| Compound | Symmetry | Case | Functional | Remark | Result |
|---|---|---|---|---|---|
| Co5B2Si | Fmmm | neutral B vacancy, 32-atom cell, from the pure elements | r2SCAN meta-GGA | - | formation energy 1.26 eV |
| MgZnSSe | Cm | point defect Li_Zn (site 1 of 3), 1 of 9 replaced | r2SCAN+rVV10 | doubtful | net spin moment of the cell 0.250 μB; largest spin moment on one atom 0.031 μB |
| InGa5Al2Sb8 | P1 | - | DFT (PBEsol) | - | theoretical gap between filled and empty levels 0.019 eV |
| NiBiSe | P2_13 | (001) surface plane, t_film = 9.2 Å | r2SCAN meta-GGA | - | work function 4.35 eV |
| ScZrIrAg | F-43m | - | PET-MAD-S 1.6 (machine-learned potential) | without LO-TO splitting | highest zone-center phonon frequency 224 cm⁻¹ |
| Ba2Sr2Ca3 | P-1 | - | PET-OMAD-S (machine-learned potential) | - | lowest optical phonon at the zone centre (negative if imaginary) 32.64 cm⁻¹ |
| ZrTiSe4 | P2/m | - | r2SCAN-L | - | density of states within about 0.4 eV of the Fermi level 0.220 states/eV per atom |
| Pt3Sn2SeS9 | Cm | two-dimensional crystal, 2 ML | rev-vdW-DF2 | doubtful | ionization potential 6.04 eV |
| alumina (Al2O3) | Pm | point defect Cd_Al (site 6 of 6), 1 of 12 replaced | r2SCAN meta-GGA | - | net spin moment of the cell 1 μB; largest spin moment on one atom 0.281 μB |
| InGa3 | - | (100)-oriented slab, thickness ≈ 8 Å, indexed as {110} in the underlying tetragonal cell, Sn substituted for the outermost Ga | HISS | - | work function 4.26 eV |
| ZrRu2Sn | P4/mmm | neutral point defect Va_Ru, 32-atom supercell, elemental reference states | WC | doubtful: it includes the strain energy of another functional's geometry | formation energy 1.44 eV |
| Ir3RhAl4 | I4/mmm | (100) surface plane, t_film = 4.2 Å | DFT (PBEsol) | - | surface energy 2.39 J/m² |
| SnSi3 | Pm | Pb substituting for Sn (site 3 of 3), 1 in 6 | WC | - | density of states within about 0.4 eV of the Fermi level 0.148 states/eV per atom |
| CaNi4Ga8 | C2/m | point defect Cd_Ga (site 3 of 4), 1 of 16 replaced | r2SCAN meta-GGA | - | lattice constant a 9.940 Å; lattice constant b 8.619 Å; lattice constant c 5.135 Å; mean distance from the doped site to its 10 nearest neighbours 2.711 Å; change in volume per atom 1.860 % |
| lutetium niobate (LuNbO4) | C2/m | (001) surface plane, t_film = 6.7 Å | r2SCAN meta-GGA | - | surface energy 1.17 J/m² |
| CaInN | P4/nmm | - | PET-OMat-S (machine-learned potential) | - | formation energy -0.56 eV per atom |
| Co2AgCu | R-3m | - | DFT (PBEsol) | - | lowest optical phonon at the zone centre (negative if imaginary) 72.16 cm⁻¹ |
| SrCaAg | I4mm | (110) surface plane, t_film = 10.7 Å | SCAN | - | density of states within about 0.2 eV of the Fermi level 0.869 states/eV per atom |
| BaSrRu2Te2O12 | C2 | - | DFT-LDA | - | largest spin moment on one atom 1.399 μB |
| Pd6NiAg | P4/mmm | neutral point defect Ni_Pd (next to 2 Ag, 2 Ni and 8 Pd), 32 atoms/cell | DFT (PBEsol) | - | density of states within about 0.4 eV of the Fermi level 1.348 states/eV per atom; spin polarisation near the Fermi level -33.55 %; net spin moment of the cell 8.547 μB; largest spin moment on one atom 0.902 μB |
| Y3SbO7 | Cmcm | Sn substituting for Sb, 1 in 4 | DFT-LDA | doubtful: it includes the strain energy of another functional's geometry | substitution energy 0.75 eV |
| NbRh | Pmma | (001) surface plane, t_film = 4.8 Å | DFT (PBEsol) | - | surface energy 2.32 J/m² |
| AcAt3 | - | (0001)-oriented slab, roughly 12 angstroms thick | sX-LDA | - | ionization potential 6.29 eV |
| zirconium tetrafluoride (ZrF4) | I4_1/amd | point defect Bi_Zr, 1 of 8 replaced | HSE06 hybrid DFT | - | theoretical widest gap near the Fermi level 4.945 eV; theoretical gap between filled and empty levels 1.441 eV; net spin moment of the cell 1 μB; largest spin moment on one atom 0.217 μB |